Calculated properties

At the PBEsol level, Ga2 In1 N3 (space group P3m1, no. 156) (-1.2% biaxial strain in the (0001) plane) shows a strain-induced change in total energy of 4.518 meV atom⁻¹ and a direction-averaged in-plane stress σip (positive for tension) of -4.328 GPa.
At the MACE-MPA-0 (machine-learned potential) level, CsRbLi2I4 (space group Imm2) (+2% biaxial strain in the (100) plane) shows a strain-induced change in total energy of 1.992 meV atom⁻¹ and a direction-averaged in-plane stress σip (positive for tension) of 0.364 GPa.
According to rVV10, titanium(I) fluoride (space group R-3m, no. 166) (+1% biaxial strain in the (0001) plane) has a strain-induced change in total energy of 1.876 meV atom⁻¹ and a direction-averaged in-plane stress σip (positive for tension) of 2.329 GPa.
At the rVV10 level, As1 Co1 O4 (space group C2/m, no. 12) (+2.4% biaxial strain in the (100) plane, other dimensions held) shows a strain-induced change in total energy of 16.94 meV atom⁻¹ and a direction-averaged in-plane stress σip (positive for tension) of 10.03 GPa.
According to r²SCAN, Rb3CdH5 (space group I4/mcm) (+1.6% biaxial strain in the (001) plane) has a strain-induced change in total energy of 0.798 meV atom⁻¹ and a direction-averaged in-plane stress σip (positive for tension) of 0.365 GPa.
At the PBEsol+D3(BJ) level, wurtzite AlN (space group P63mc) (+1% uniaxial strain along [0001]) shows a strain-induced change in total energy of 0.883 meV atom⁻¹ and a longitudinal stress in uniaxial tension (+) or compression (−) of 3.146 GPa.
At the r2SCAN+D3(BJ)-ATM level, Br4 Cs1 Ge1 Rb1 (space group I4mm, no. 107) (-2% biaxial strain in the (110) plane) shows a strain-induced change in total energy of 3.268 meV atom⁻¹ and a direction-averaged in-plane stress σip (positive for tension) of -0.725 GPa.
At the LDA level, S3 Se3 Sn2 Zr1 (space group P3m1, no. 156) (+1% biaxial strain in the (0001) plane, other dimensions held) shows a strain-induced change in total energy of 2.102 meV atom⁻¹ and a direction-averaged in-plane stress σip (positive for tension) of 1.496 GPa.
According to PET-OMat-S (machine-learned potential), Ge1 Si2 Sn1 (space group P3m1, no. 156) (-1% biaxial strain in the (10-10) plane) has a strain-induced change in total energy of 2.162 meV atom⁻¹ and a direction-averaged in-plane stress σip (positive for tension) of -1.372 GPa.
At the r²SCAN level, Ge3 Si11 (space group R3m, no. 160) (+1.6% uniaxial strain along [1-100]) shows a strain-induced change in total energy of 2.727 meV atom⁻¹ and a longitudinal stress in uniaxial tension (+) or compression (−) of 2.642 GPa.
At the PET-OMat-S (machine-learned potential) level, Sr4CdHgAs4 (space group Cm) (+1% biaxial strain in the (001) plane) shows a strain-induced change in total energy of 1.449 meV atom⁻¹ and a direction-averaged in-plane stress σip (positive for tension) of 0.767 GPa.
At the PBEsol level, cadmium diarsenide (space group I4_122, no. 98) (-2.25% uniaxial strain along [110], other dimensions held) shows a strain-induced change in total energy of 3.091 meV atom⁻¹ and a longitudinal stress in uniaxial tension (+) or compression (−) of -1.830 GPa.
At the PET-OMAD-S+D3(BJ) (machine-learned potential) level, Cd7 Mg1 S1 Se7 (space group P3m1, no. 156) (-1% biaxial strain in the (0001) plane) shows a strain-induced change in total energy of 1.361 meV atom⁻¹ and a direction-averaged in-plane stress σip (positive for tension) of -0.820 GPa.
At the SevenNet-0 (machine-learned potential) level, Cu1 In1 O3 S1 Sr2 (space group P4/nmm, no. 129) (+1.6% biaxial strain in the (001) plane) shows a strain-induced change in total energy of 3.806 meV atom⁻¹ and a direction-averaged in-plane stress σip (positive for tension) of 2.248 GPa.
According to r²SCAN, Al1 Bi1 Li1 O6 Sc1 (space group R3, no. 146) (+3% uniaxial strain along [1-100], other dimensions held) has a strain-induced change in total energy of 7.326 meV atom⁻¹ and a longitudinal stress in uniaxial tension (+) or compression (−) of 6.946 GPa.
According to PBEsol, Cd1 Cl6 Cs1 Tl1 (space group P312, no. 149) (+1.5% biaxial strain in the (0001) plane, other dimensions held) has a strain-induced change in total energy of 2.072 meV atom⁻¹ and a direction-averaged in-plane stress σip (positive for tension) of 0.635 GPa.
At the r²SCAN level, Pb1 S4 Sn2 Zn1 (space group Cm, no. 8) (-3% biaxial strain in the (100) plane) shows a strain-induced change in total energy of 7.628 meV atom⁻¹ and a direction-averaged in-plane stress σip (positive for tension) of -1.622 GPa.
According to rVV10, zinc-blende CdS (space group F-43m) (+1% uniaxial strain along [001], other dimensions held) has a strain-induced change in total energy of 0.328 meV atom⁻¹ and a longitudinal stress in uniaxial tension (+) or compression (−) of 0.661 GPa.
According to r²SCAN, 3R-YCuO2 (+2% uniaxial strain along [11-20], other dimensions held) has a strain-induced change in total energy of 3.557 meV atom⁻¹ and a longitudinal stress in uniaxial tension (+) or compression (−) of 3.659 GPa.
According to GFN1-xTB (tight binding), InAl2P2As (space group I-4m2) (-3% biaxial strain in the (110) plane) has a strain-induced change in total energy of 12.04 meV atom⁻¹ and a direction-averaged in-plane stress σip (positive for tension) of -2.929 GPa.
At the r²SCAN level, InB4NAs4 (space group R3m) (-2.4% biaxial strain in the (10-10) plane) shows a strain-induced change in total energy of 17.91 meV atom⁻¹ and a direction-averaged in-plane stress σip (positive for tension) of -8.790 GPa.
At the LDA level, As2 Br1 Ca4 I1 (space group R-3m, no. 166) (+1.5% shear strain between [11-20] and [1-100]) shows a strain-induced change in total energy of 0.548 meV atom⁻¹ and a shear stress component of 0.425 GPa.
According to r2SCAN+D3(BJ)-ATM, Mg5 S4 Te1 (space group I-4m2, no. 119) (+2% biaxial strain in the (001) plane) has a strain-induced change in total energy of 2.490 meV atom⁻¹ and a direction-averaged in-plane stress σip (positive for tension) of 0.793 GPa.
At the r²SCAN level, BeZnSe2 (space group P-4m2) (+2% uniaxial strain along [001]) shows a strain-induced change in total energy of 1.805 meV atom⁻¹ and a longitudinal stress in uniaxial tension (+) or compression (−) of 1.513 GPa.
According to rev-vdW-DF2, 2H-tungsten disulphide (+1.5% biaxial strain in the (0001) plane, other dimensions held) has a strain-induced change in total energy of 6.611 meV atom⁻¹ and a direction-averaged in-plane stress σip (positive for tension) of 4.178 GPa.
At the PBEsol level, rhombohedral LaGaO3 (space group R-3c) (-3% uniaxial strain along [0001], other dimensions held) shows a strain-induced change in total energy of 11.35 meV atom⁻¹ and a longitudinal stress in uniaxial tension (+) or compression (−) of -10.27 GPa.
At the PBEsol level, magnesium orthovanadate (space group Cmce, no. 64) (+0.5% biaxial strain in the (001) plane) shows a strain-induced change in total energy of 0.363 meV atom⁻¹ and a direction-averaged in-plane stress σip (positive for tension) of 1.054 GPa.
At the MACE-MPA-0 (machine-learned potential) level, Br3 Ca1 I1 K2 (space group Cm, no. 8) (+3% uniaxial strain along [010], other dimensions held) shows a strain-induced change in total energy of 2.981 meV atom⁻¹ and a longitudinal stress in uniaxial tension (+) or compression (−) of 0.846 GPa.
According to PBEsol, Sn1 Ta3 (space group Pm-3n, no. 223) (-1.5% uniaxial strain along [111], other dimensions held) (remark: doubtful: a reported test of magnetic order or of stability may not show what is said of it) has a strain-induced change in total energy of 1.614 meV atom⁻¹ and a longitudinal stress in uniaxial tension (+) or compression (−) of -2.553 GPa.
According to r2SCAN+D3(BJ), Hf2PtS6 (space group P-3m1) (+2% uniaxial strain along [11-20]) has a strain-induced change in total energy of 3.957 meV atom⁻¹ and a longitudinal stress in uniaxial tension (+) or compression (−) of 2.982 GPa.
According to LDA, galena (lead sulphide) (+3% shear strain between [110] and [001]) has a strain-induced change in total energy of 1.043 meV atom⁻¹ and a shear stress component of 0.519 GPa.
At the PBEsol level, As1 Nb1 P1 (space group C2/m, no. 12) (+2.4% shear strain between [001] and [010]) shows a strain-induced change in total energy of 3.265 meV atom⁻¹ and a shear stress component of 2.610 GPa.